crystal, space group, case, theory, remark, substitution energy [eV]
rhombohedral AlIn, "R-3m, No. 166", "Ga atom occupying an In lattice site, 1 of 16 replaced", PW91, doubtful: it includes the strain energy of another functional's geometry, -0.2
rhombohedral potassium tetraselenoantimonate, "R3c, No. 161", "S atom occupying a Se lattice site (4-fold site), 1 of 16 replaced", GGA-PBEsol, -, -0.1
211 MAX phase vanadium aluminum carbide, -, "B atom occupying a C lattice site, 1 of 8 replaced", r2SCAN+D3(BJ)-ATM, -, 0.8
CuAu-ordered copper indium sulfide, -, "Zn atom occupying a Cu lattice site, 1 of 8 replaced", r2SCAN+rVV10, doubtful: it includes the strain energy of another functional's geometry, 0.2
orthorhombic SiCO4, "C2221, No. 20", "Al atom occupying a C lattice site, 1 of 4 replaced", GGA-PBE, doubtful: it includes the strain energy of another functional's geometry, -3.2
zinc-blende SnC, F-43m, "Bi substituting for Sn, 1 in 16", MACE-MPA-0+D3(BJ) (machine-learned potential), -, 1.7
orthorhombic CdZn5O6, "Pmm2, No. 25", "Ni atom occupying a Zn lattice site (site 1 of 3), 1 of 10 replaced", GGA-PBE, -, 2.1
PtSTe, P-3m1, "Sb substituting for Te, 1 in 8", PET-MAD-S 1.6 (machine-learned potential), doubtful: it includes the strain energy of another functional's geometry, 0.0
Pb2STe, R-3m, "P substituting for S, 1 in 7", revPBE, doubtful: it includes the strain energy of another functional's geometry, 1.6
trigonal AlBN2, "P3m1, No. 156", "Mg atom occupying an Al lattice site (site 1 of 2), biaxially strained by -2% in the ordered crystal's own (0001) plane, 1 out of 8", GGA-PBEsol, -, 3.4
monoclinic HfTa2C3, "C2/m, No. 12", "O atom occupying a C lattice site (site 1 of 2), 1 of 15 replaced", MACE-MPA-0 (machine-learned potential), -, -2.5
tetragonal ZnCdTe2, "P-4m2, No. 115", "B atom occupying a Zn lattice site, 1 of 8 replaced", GGA-PBEsol, doubtful: it includes the strain energy of another functional's geometry, 3.1